Simulation summary

[RPBE//r2SCAN+rVV10] α-cristobalite SiO2(101) with 4.9 single silanols per nm², reaction O-H* + PO(OMe)3 → O-PO(OMe)2* + MeOH (first ligand exchange), 1.63 nm² cell (remark: r2SCAN+rVV10 missed its lab check on barriers): activation barrier from the adsorbed state = 2.07 eV, saddle-point energy relative to the separated reactants = 1.85 eV, Ea,rev (from adsorbed products) = 1.76 eV
[rev-vdW-DF2//r2SCAN+rVV10] H-covered Si(001)-2×1 with unrebonded SB steps, reaction BH3(g) + H* → BH2* + H2(g) (exchange with a surface group; the two bonds swap partners) at a surface Si atom at a step's edge, 4.73 nm² cell (remark: not checked against measurements; a higher saddle may lie on the way; the saddle covers only a later part of the step): activation barrier from the adsorbed state = 0.81 eV, saddle-point energy relative to the separated reactants = 0.02 eV, Ea,rev (from adsorbed products) = 0.19 eV
[ωB97M-V//r2SCAN+rVV10] Si0.5Ge0.5(100)(2×1) at 1 ML H coverage (one H on each dimer atom), reaction Ge-H* + aniline → Ge-NHPh* + H2, 1.22 nm² cell (remark: r2SCAN+rVV10 missed its lab check on barriers; from a constrained structure, not a true saddle; one random arrangement of the alloy): Ea from the adsorbed state = 2.36 eV, ETS − E(separated reactants) = 1.88 eV
[RPBE//r2SCAN+rVV10] a-Si3N4 (NH2 areal density = 4.3 nm⁻², NH areal density = 4.3 nm⁻²), etch step (*N)2SiF2 + HF(g) + H2O(g) → (*N)SiF3 + *NH + H2O(g) (HF breaking the Si-N back bond, with H2O as the proton's relay; once the site has reacted with 1 HF), at the Si that starts bonded to F at 1.59, F at 1.61, N at 1.73 and N at 1.75 Å, whose 1.73 Å bond breaks, 1.16 nm² cell (remark: r2SCAN+rVV10 missed its lab check on barriers; its edge-sharing tetrahedra may be unusually reactive; one patch of a glass that a learned potential made; one site of one small amorphous model; the surface is metastable, as it has a lower form): energy barrier from the adsorbed reactants to the transition state = 1.62 eV, relative TS energy (separated reactants = 0) = 1.08 eV, Ea,rev (from adsorbed products) = 0.86 eV
[ωB97M-V//r2SCAN+rVV10] amorphous HfO2 with 6.7 F per nm², etch step *HfF5 + *O + HF(g) + HF(g) → *HfF5-F + *O-H + HF(g) (HF splitting its H-F bond over HfF5 and O, with a second HF as the proton's relay), at a site where one Hf atom starts bonded to F at 1.89, F at 2.06, F at 2.09, F at 2.15, F at 2.16, O at 1.96 Å, 1.19 nm² cell (remark: not checked against measurements; one patch of a glass that a learned potential made; one site of one small amorphous model; the barrier may be largely the molecule's release from another site; the surface is metastable, as it has a lower form): intrinsic activation energy (relative to the adsorbed reactant) = 0.54 eV, transition-state energy vs. reactants at infinite separation = -0.84 eV, reverse activation energy from an intermediate = 0.66 eV